rev-vdW-DF2//r2SCAN+rVV10 run on amorphous SiO2 with a surface OH density of 4.1 nm⁻², etch step (*O)SiF3 + Cl2(g) → *OCl + SiClF3(g) (Cl2 breaking the last Si-O back bond; once the site has reacted with 2 HF), reaction site: Si, initial bonds to F: 1.56, 1.57 and 1.57 Å, to O: 1.60 Å, bond broken: 1.60 Å, cell area: 1.45 nm² (remark: not checked against measurements; one patch of a glass that a learned potential made; one site of one small amorphous model; the surface is metastable, as it has a lower form) finished: adsorption energy ΔE_ads of the unreacted species (more negative = more strongly bound) = -0.27 eV, ΔE_rxn with reactants and products at infinite separation = 1.40 eV, net energy change from separated reactants to separated products at the best site located = 1.33 eV, reaction energy before product desorption (relative to isolated reactants) = 1.24 eV, desorption energy of the gas-phase product = 0.16 eV